Q: What does DFT-r2SCAN give for AgLa2Zn16 (R3m)?
A: The average Bader charge of La is 1.40 e, the average Bader charge of Ag is -0.44 e and the average Bader charge of Zn is -0.15 e.

Q: What does DFT-r2SCAN give for GeMgPt (Pnma)?
A: The average Bader charge of Mg is 1.63 e, the average Bader charge of Pt is -1.77 e and the average Bader charge of Ge is 0.14 e.

Task: estimate the DFT-r2SCAN result for V4Ni5 (I4/mmm).
Answer: average Bader charge of V 0.70 e and average Bader charge of Ni -0.56 e

Task: estimate the DFT-r2SCAN result for B2 RuTa.
Answer: average Bader charge of Ta 1.19 e and average Bader charge of Ru -1.19 e

Q: What does DFT-r2SCAN give for AgInPtZr (F-43m)?
A: The average Bader charge of Zr is 1.69 e, the average Bader charge of Pt is -1.60 e, the average Bader charge of Ag is -0.48 e and the average Bader charge of In is 0.39 e.

Task: estimate the DFT-r2SCAN result for Cd3O5Si (P4/nmm).
Answer: average Bader charge of Cd 1.32 e, average Bader charge of Si 3.30 e and average Bader charge of O -1.45 e

Q: What does r2SCAN+rVV10 give for RbKHg2Br6 (R3)?
A: The average Bader charge of Rb is 0.87 e, the average Bader charge of K is 0.88 e, the average Bader charge of Hg is 0.76 e and the average Bader charge of Br is -0.54 e.

Q: What does r2SCAN+rVV10 give for AlKNa2P2 (Ibam)?
A: The average Bader charge of K is 0.75 e, the average Bader charge of Na is 0.82 e, the average Bader charge of Al is 2.10 e and the average Bader charge of P is -2.24 e.

Task: estimate the DFT-r2SCAN result for GaTa3 (Cmcm).
Answer: average Bader charge of Ta 0.26 e and average Bader charge of Ga -0.79 e

Task: estimate the r2SCAN+U result for Na2NpO6V (C2/m).
Answer: average Bader charge of Na 0.89 e, average Bader charge of Np 2.82 e, average Bader charge of V 2.24 e and average Bader charge of O -1.14 e

Task: estimate the DFT-r2SCAN result for KTi5Se8 (C2/m).
Answer: average Bader charge of K 0.84 e, average Bader charge of Ti 1.59 e and average Bader charge of Se -1.10 e

Q: What does r2SCAN+rVV10 give for C12H11NO2S2 (P-1)?
A: The average Bader charge of C is 0.16 e, the average Bader charge of H is 0.07 e, the average Bader charge of O is -1.13 e, the average Bader charge of N is -1.32 e and the average Bader charge of S is 0.49 e.

Task: estimate the DFT-r2SCAN result for GdMgCuAs2 (P3m1).
Answer: average Bader charge of Gd 1.70 e, average Bader charge of Mg 1.62 e, average Bader charge of Cu 0.09 e and average Bader charge of As -1.71 e

Task: estimate the r2SCAN+rVV10 result for S8Ta5 (C2/m).
Answer: average Bader charge of Ta 1.64 e and average Bader charge of S -1.03 e

Task: estimate the DFT-r2SCAN result for Ta2VRu5 (Pbam).
Answer: average Bader charge of Ta 1.40 e, average Bader charge of V 1.17 e and average Bader charge of Ru -0.79 e

Q: What does DFT-r2SCAN give for CoNi2B (Cmcm)?
A: The average Bader charge of Co is 0.31 e, the average Bader charge of Ni is -0.02 e and the average Bader charge of B is -0.27 e.

Task: estimate the DFT-r2SCAN result for GaMnRh2 (P4/mmm).
Answer: average Bader charge of Rh -0.72 e, average Bader charge of Mn 0.87 e and average Bader charge of Ga 0.57 e

Q: What does DFT-r2SCAN give for BaBiLaO6Sr (P222)?
A: The average Bader charge of Ba is 1.59 e, the average Bader charge of Sr is 1.65 e, the average Bader charge of La is 2.10 e, the average Bader charge of Bi is 2.58 e and the average Bader charge of O is -1.32 e.

Task: estimate the r2SCAN+U+rVV10 result for Br8CuK3Na3 (C2/m).
Answer: average Bader charge of K 0.83 e, average Bader charge of Na 0.88 e, average Bader charge of Cu 0.86 e and average Bader charge of Br -0.75 e

Task: estimate the DFT-r2SCAN result for FeScZn11 (C2/m).
Answer: average Bader charge of Sc 1.54 e, average Bader charge of Fe -0.03 e and average Bader charge of Zn -0.14 e

Q: What does DFT-r2SCAN give for IrLa2O6Sr (P21/c)?
A: The average Bader charge of Sr is 1.56 e, the average Bader charge of La is 2.13 e, the average Bader charge of Ir is 1.74 e and the average Bader charge of O is -1.26 e.

Q: What does r2SCAN+rVV10 give for C17H17NO2S (P-1)?
A: The average Bader charge of C is 0.00 e, the average Bader charge of H is 0.06 e, the average Bader charge of O is -1.38 e, the average Bader charge of N is -1.30 e and the average Bader charge of S is 3.05 e.

Q: What does DFT-r2SCAN give for HfRh2Sc3 (Pmc21)?
A: The average Bader charge of Sc is 1.41 e, the average Bader charge of Hf is 1.19 e and the average Bader charge of Rh is -2.71 e.

Task: estimate the r2SCAN+rVV10 result for C10H10Cl4N6Zn (Cmc21).
Answer: average Bader charge of Zn 1.15 e, average Bader charge of C 0.71 e, average Bader charge of N -1.33 e, average Bader charge of H 0.25 e and average Bader charge of Cl -0.70 e